MgZn3Hf4N8 in C2
functional: revTPSS
remark: doubtful: it includes the strain energy of another functional's geometry
ΔHf: -0.96 eV/atom

TaRh3B in Pm-3m
functional: DFT (PBEsol)
ΔHf: -0.29 eV/atom

Co3CuAl4 in P4/mmm
functional: r2SCAN meta-GGA
ΔHf: -0.46 eV/atom

Ni5Mn3 in I4/mmm
functional: DFT-LDA
remark: doubtful: it includes the strain energy of another functional's geometry
ΔHf: 0.17 eV/atom

Ti6C3N in C2
functional: r2SCAN meta-GGA
ΔHf: -1.12 eV/atom

Y5Se7 in C2/m
functional: MACE-MPA-0 (machine-learned potential)
ΔHf: -1.89 eV/atom

Ba2Zn7Sn in P-4m2
functional: PET-OMat-S (machine-learned potential)
ΔHf: -0.24 eV/atom

WP in Fm-3m
functional: HSE06 hybrid DFT
remark: doubtful: it includes the strain energy of another functional's geometry
ΔHf: 0.53 eV/atom